Simulation summary

formula & space group & functional & mean atomic volume [Å³/atom] \\
\hline
In4N3P & Pm & PBEsol & 18 \\